Simulation summary

Formula, Space group, System, Method, Remark, Electron affinity [eV]
RhBiBr₆, -, "neutral v(Rh) defect in a sheet, 32-atom cell", PBEsol, -, 6.5
PbBaCl₄, P4/mmm, "(101)-oriented surface, 16.3 Å film", optB88-vdW, -, 3.8
SnIn₂O₅, Cmcm, "(001)-oriented surface, 5.2 Å film", HSE06, -, 4.1
B₅As₃Sb₂, C2, "(100)-oriented surface, 15.7 Å film", r2SCAN+D3(BJ), -, 5.0
BiYO₂I₂, P4mm, "two-dimensional (2D) nanosheet, 1 layer", r2SCAN+D3(BJ), doubtful, 4.2
ZnCu₂Br₄, I-42m, "(101)-oriented surface, 5.0 Å film", r2SCAN, -, 3.1
ScGaO3, P63/mmc, "(10-10) surface, 5.7 Å film", PBEsol, -, 4.4
Zn₂HgS₃, R3m, "(11-20)-oriented surface, 5.8 Å film", HSEsol, -, 3.8
ordered Al₀.₅Ga₀.₅N, P3m1, "(11-20)-oriented surface, 4.7 Å film", PBEsol, -, 3.9
AlIn₂As₃, P6₃mc, "(10-10)-oriented surface, 3.6 Å film", LDA, -, 3.7
Ca₂SrO₃, P-3m1, "(10-10)-oriented surface, 9.0 Å film", LDA, -, 2.0
ordered Sb₂S₁.₅Te₁.₅, P2/m, "two-dimensional (2D) nanosheet, 2 layers", rVV10, "doubtful: the cells may differ in a second way, such as a distortion that only some of them made, so their differences needn't come from the stated change", 5.1